DFT results

When an O atom (neighbours Ga at 1.84 Å (which has 3 O), Zn at 1.95 Å (5 O), Zn at 1.98 Å (5 O); 2.53 Å from the defect) at an O vacancy (charge 0; the missing O was bonded to 1 In, 1 Ga and 2 Zn; nearest metals Ga at 1.5 Å, Zn at 1.7 Å, In at 2.3 Å, Zn at 2.6 Å and Zn at 3.3 Å) in InGaZnO4 (amorphous) (convolved with a 1 eV broadening function, energies calibrated on the observed peak of ZnO) is calculated with r²SCAN with a full core hole (remark: not checked against measurements; a learned potential made the glass), the maximum cross-section σ_max of the 1st of 5 O K-edge absorption peaks is 0.91 Mb, the O K-edge XAS intensity at the top of peak 2 of 5 (as a cross section) is 0.90 Mb, the absolute height of the 3rd of 5 oxygen K-edge absorption peaks is 0.75 Mb, the cross section at the 4th of 5 maxima in the O K-edge XANES is 0.67 Mb and the cross section at the 5th of 5 maxima in the O K-edge XANES is 0.40 Mb.